DFT (r2SCAN) gives IrPt3Si4 [Pm] (+1.2% isotropic strain within the (010) plane) a longest Ir–X distance (X = first-shell neighbor) of 2.967 Å and a perpendicular strain ε_⊥ along the (010) normal of -1.275 %.

DFT (PBEsol) predicts that IrNi7Si8 [Cm] (+2% isotropic strain within the (001) plane) has a longest Ir–X distance (X = first-shell neighbor) of 2.762 Å and a perpendicular strain ε_⊥ along the (001) normal of -2.008 %.

DFT (r2SCAN) gives IrAgCuIn [Pmmm] (-0.75% biaxial strain in the (001) plane) a longest Ir–X distance (X = first-shell neighbor) of 2.867 Å and a perpendicular strain ε_⊥ along the (001) normal of 0.834 %.

DFT (PBEsol) predicts that TiPtIr2Si4 [Pm] (+1.5% [001] uniaxial strain) has a longest Ir–X distance (X = first-shell neighbor) of 3.079 Å and an average lateral strain of -0.585 %.

DFT (PBE) predicts that TaMoIrCo5 [Amm2] (+2% isotropic strain within the (001) plane) has a longest Ir–X distance (X = first-shell neighbor) of 2.700 Å and a perpendicular strain ε_⊥ along the (001) normal of -1.389 %.

DFT (PBEsol) gives Mn2IrCo [C2/m] (under 5 GPa pressure) (remark: not the ground state) a longest Ir–X distance (X = first-shell neighbor) of 2.547 Å and a dilatation ΔV/V of -1.534 %.

PBE+D3(BJ) predicts that IrCuAs2I2 [P2_1/c] (under 4 GPa pressure) has a longest Ir–X distance (X = first-shell neighbor) of 2.580 Å and a dilatation ΔV/V of -4.867 %.

DFT (PBEsol) gives Na2IrO3 [C2/m] (-1.2% uniaxial strain along [010]) a longest Ir–X distance (X = first-shell neighbor) of 2.041 Å and an average lateral strain of 0.362 %.

DFT (PBEsol) gives MoFeIr2B2 [Pmn21] (-2% biaxial strain in the (010) plane) a longest Ir–X distance (X = first-shell neighbor) of 2.326 Å and a perpendicular strain ε_⊥ along the (010) normal of 2.737 %.

DFT (PBEsol) predicts that Ir3Co5 [Fmm2] (-2.4% isotropic strain within the (100) plane) has a longest Ir–X distance (X = first-shell neighbor) of 2.649 Å and a perpendicular strain ε_⊥ along the (100) normal of 1.907 %.

DFT-LDA predicts that WIrO4 [Cmmm] (-1.6% [010] uniaxial strain) has a longest Ir–X distance (X = first-shell neighbor) of 1.999 Å and an average lateral strain of 0.369 %.

DFT (r2SCAN) predicts that Ru3Ir [Pmm2] (-1.5% isotropic strain within the (010) plane) has a longest Ir–X distance (X = first-shell neighbor) of 2.678 Å and a perpendicular strain ε_⊥ along the (010) normal of 0.796 %.

DFT (PBE) predicts that IrPd2Ni5Si8 [Pm] (+0.75% [100] uniaxial strain) has a longest Ir–X distance (X = first-shell neighbor) of 2.904 Å and an average lateral strain of -0.277 %.

DFT (r2SCAN) predicts that IrCu3Al8 [C222] (+1.5% isotropic strain within the (010) plane) has a longest Ir–X distance (X = first-shell neighbor) of 2.589 Å and a perpendicular strain ε_⊥ along the (010) normal of -1.154 %.

DFT (PBEsol) predicts that Mo2IrCu [Pmm2] (at 2 GPa) has a longest Ir–X distance (X = first-shell neighbor) of 2.786 Å and a dilatation ΔV/V of -0.684 %.

DFT (r2SCAN) gives IrGe [Pnma] (-1% isotropic strain within the (001) plane) a longest Ir–X distance (X = first-shell neighbor) of 3.205 Å and a perpendicular strain ε_⊥ along the (001) normal of 1.138 %.

DFT (r2SCAN) predicts that IrMoO5 [Amm2] (-1.2% isotropic strain within the (001) plane) has a longest Ir–X distance (X = first-shell neighbor) of 2.056 Å and a perpendicular strain ε_⊥ along the (001) normal of 0.525 %.

DFT (PBE) gives RhIrO4 [Cmmm] (+2% isotropic strain within the (100) plane) a longest Ir–X distance (X = first-shell neighbor) of 2.030 Å and a perpendicular strain ε_⊥ along the (100) normal of -0.912 %.

DFT (PBEsol) gives Na4RuIrO6 [C2] (under 4 GPa pressure) a longest Ir–X distance (X = first-shell neighbor) of 2.042 Å and a dilatation ΔV/V of -3.561 %.

DFT (PBE) gives HfRu2IrO8 [C2/m] (+1.2% [100] uniaxial strain) a longest Ir–X distance (X = first-shell neighbor) of 2.039 Å and an average lateral strain of -0.479 %.

DFT (PBE) predicts that IrNiGe2 [Pmn2_1] has a longest Ir–X distance (X = first-shell neighbor) of 3.047 Å.

DFT (PBEsol) predicts that Ru4IrNi3 [Fmm2] (-3% biaxial strain in the (010) plane) has a longest Ir–X distance (X = first-shell neighbor) of 2.606 Å and a perpendicular strain ε_⊥ along the (010) normal of 2.561 %.

DFT (r2SCAN) predicts that IrPtGe2 [Pmn2_1] has a longest Ir–X distance (X = first-shell neighbor) of 3.116 Å.

DFT (r2SCAN) gives IrPtNi2Si4 [Pm] (+0.5% [001] uniaxial strain) a longest Ir–X distance (X = first-shell neighbor) of 2.852 Å and an average lateral strain of -0.151 %.